Simulation summary

optB88-vdW//rev-vdW-DF2 predicts that CH₃CHCH₂ adsorbed at the Ni-terminated (100) face of δ-Ni₂Si, with axes b < a < c (remark: the same calculation in rev-vdW-DF2 missed its lab check) has an adsorption energy (negative values indicate binding) of -1.37 eV and an E_form using CH₄ gas and H₂ gas as references of 1.43 eV.